DFT results

rock-salt CeO(001) surface, film 7.4 angstroms in thickness by r2SCAN+D3(BJ) (remark: doubtful: it includes the strain energy of another functional's geometry) → E_surf 1.47 J/m^2
hexagonal Al₃ZnNb₂(101̄0) surface (P6₃/mmc, No. 194), film 13.3 angstroms in thickness by optB88-vdW → D(E) averaged from about 0.2 eV below to about 0.2 eV above E_F 0.535 states/eV per atom
Ti2SnPtS8 (P3m1), neutral Ti vacancy (site 2 of 2), 36-atom cell by r2SCAN0 → calculated largest gap near E_F 1.940 eV, calculated energy gap between occupied and unoccupied states 1.940 eV
monoclinic W₃TaB₄ (Cm, No. 8) by r2SCAN → crystallographic density D_x 15.23 g/cm3, average nearest-neighbor distance 2.100 Å, lattice parameter a 6.394 Å, unit-cell edge length b 6.208 Å, unit-cell parameter c 4.552 Å, lattice angle β of the conventional cell 110.6 deg
K2SiAsP (Ima2) by PBEsol+D3(BJ) → average electron effective mass 0.77 m_0
triclinic AgSO₄ (P1̄, No. 2), bromine substituting for sulfur, site fraction 1/6 by r2SCAN+rVV10 (remark: doubtful: it includes the strain energy of another functional's geometry) → substitutional energy 7.79 eV
orthorhombic AuFr₄Cl₃ (Cmmm, No. 65), neutral native francium interstitial, simulation box of 32 atoms by HLE17 (remark: doubtful) → M_tot per cell 1 Bohr magnetons
Ba2ScIrO6 (Fm-3m), neutral Ba interstitial, 30-atom cell, from the pure elements by SevenNet-l3i5 (machine-learned potential) → E_form 7.95 eV